{"compound": "BeZn2SeTe2", "space_group": "P3m1", "method": "LDA", "calculated direct gap Eg,dir [eV]": 0.659}
{"compound": "(10-10)-oriented AuCoS2 surface", "space_group": "#166", "system": "thickness t = 5.7 Å", "method": "r2SCAN", "electron work function [eV]": 5.29}
{"compound": "CrSnS2", "space_group": "#2", "system": "N_{S} center, on 1 of 16 sublattice sites", "method": "PBEsol+DMFT", "largest long-lived d-shell local moment in the paramagnetic state [μB]": 2.105, "largest instantaneous d-shell magnetic moment [μB]": 2.649}
{"compound": "(001)-oriented Ta3Al2C surface", "space_group": "#213", "system": "thickness t = 3.5 Å", "method": "r2SCAN", "remark": "doubtful", "electron work function [eV]": 3.97}
{"compound": "(11-20)-oriented BaCeN2 surface", "space_group": "#194", "system": "thickness t = 9.1 Å", "method": "r2SCAN", "surface energy [J/m^2]": 0.86}
{"compound": "GdTlSe2", "space_group": "#166", "method": "MGGAC", "magnetic moment [Bohr magnetons per atom]": 1.75}
{"compound": "ordered Ba0.8Ca0.2F2", "space_group": "#87", "method": "r2SCAN+SOC", "remark": "doubtful", "mh* (harmonic average over directions) [m_e]": 4.230}
{"compound": "(010)-oriented Nb2TiVO8 surface", "space_group": "#65", "system": "thickness t = 10.0 Å", "method": "PBEsol", "remark": "doubtful: the cells may differ in a second way, such as a distortion that only some of them made, so their differences needn't come from the stated change", "magnetic moment [Bohr magnetons per atom]": 0.19}
{"compound": "Cd5ZnS3Se3", "space_group": "Pm", "system": "neutral Cd interstitial, 24-atom cell", "method": "r2SCAN", "maximum change in position of a host atom [Å]": 0.282}
{"compound": "Ru3Rh2CoAl6", "space_group": "Immm", "system": "(001) surface, 18.8 Å film", "method": "r2SCAN+rVV10", "surface energy [J/m^2]": 2.67}
{"compound": "Hg2Zn3S4Se", "space_group": "#119", "system": "Se_{Hg} (q = 0) center, 30-atom supercell, referenced to the pure elements", "method": "r2SCAN", "formation energy E_f [eV]": 2.09}
{"compound": "YAgS2", "space_group": "P-421m", "method": "BEEF-vdW", "formation enthalpy [eV/atom]": -1.42}
{"compound": "GeSi5", "space_group": "#3", "system": "C_{Ge} center, on 1 of 8 sublattice sites", "method": "HISS", "remark": "doubtful: the cell isn't fully relaxed", "calculated widest gap in the density of states around EF [eV]": 1.264, "calculated HOMO-LUMO gap [eV]": 1.264}
{"compound": "InSn3", "system": "(0001) film, about 11 Å thick", "method": "HSE06", "calculated bandgap energy [eV]": 0.00}
{"compound": "Ag5Al", "space_group": "#65", "system": "Va_{Ag} (q = 0) center (site 3 of 3), 36-atom simulation cell", "method": "r2SCAN", "average DOS within approximately ±0.4 eV of the Fermi level [states/eV per atom]": 0.292}
{"compound": "CaEuFe4Si4", "space_group": "#65", "method": "PBEsol", "magnetic moment [Bohr magnetons per atom]": 0.85}
{"compound": "Ca2LaY", "space_group": "#99", "method": "PET-OMat-S (machine-learned potential)", "bulk modulus K [GPa]": 22}
{"compound": "MnFeIrAl", "space_group": "#160", "system": "Cu_{Ir} center, on 1 of 8 sublattice sites", "method": "r2SCAN", "remark": "doubtful: the cells may be in different spin or electronic states, so their differences needn't come from the stated change", "average DOS within approximately ±0.4 eV of the Fermi level [states/eV per atom]": 0.581, "spin polarization near EF [%]": -8.76, "total spin moment ms of the cell [μB]": 3.913, "largest on-site spin moment [μB]": 3.576}
{"compound": "Sr6RhGa2", "space_group": "P31m", "system": "neutral Ga vacancy, 27-atom cell", "method": "r2SCAN", "average DOS within approximately ±0.4 eV of the Fermi level [states/eV per atom]": 0.701}
{"compound": "(101)-oriented Zr4AuGa surface", "space_group": "#124", "system": "thickness t = 8.4 Å", "method": "r2SCAN", "surface energy [J/m^2]": 1.66}
{"compound": "Sn6SiO8", "space_group": "#119", "system": "Ru_{Sn} center, on 1 of 12 sublattice sites", "method": "r2SCAN", "lattice parameter a [Å]": 7.255, "lattice constant c [Å]": 10.28, "mean dopant-site bond length (CN = 2) [Å]": 1.929, "atomic volume change ΔΩ/Ω0 [%]": -2.706}
{"compound": "CaZnOS", "space_group": "P63mc", "system": "(11-20) surface, 3.7 Å film", "method": "LDA", "electron affinity [eV]": 2.62}
{"compound": "CaGeO3 perovskite", "space_group": "Pnma", "system": "Se substituting for O (4-fold site), 1 in 24", "method": "HSE06", "calculated widest gap in the density of states around EF [eV]": 2.529, "calculated HOMO-LUMO gap [eV]": 2.529}
{"compound": "BeZnSi2As4", "space_group": "#5", "method": "r2SCAN", "mh* (harmonic average over directions) [m_e]": 0.235}